Calculated properties

ordered Cd₀.₆Zn₀.₄S₀.₂Te₀.₈ (space group Cm) by DFT (r2SCAN) → formation energy -0.6 eV per atom
Sn₃Ge₃SeS₃Te₂ (space group P1), ordered, space group P1, 38% unlike pairs by DFT-LDA (remark: doubtful: it includes the strain energy of another functional's geometry) → formation energy -0.3 eV per atom
Rb2InAuH6 (space group I4/mmm) by DFT (r2SCAN) → formation energy -0.1 eV per atom
Rb2AuBi (space group Cmcm) by DFT-LDA (remark: doubtful: it includes the strain energy of another functional's geometry) → formation energy -0.4 eV per atom
Hf₂TiWCrN₅ (space group Imm2) by DFT (r2SCAN) (remark: doubtful: it includes the strain energy of another functional's geometry) → formation energy -1.3 eV per atom
Cs₂SiF₆ (space group Fm3̄m) by DFT (PBEsol) → formation energy -3.2 eV per atom; vs experiment: formation enthalpy -2801 kJ/mol (298 K)
InLi₂AgF₆ (space group R3) by SevenNet-0 (machine-learned potential) → formation energy -2.3 eV per atom
IrCo₃Au₄Te₈ (space group R3̄m) by r2SCAN+rVV10 → formation energy -0.1 eV per atom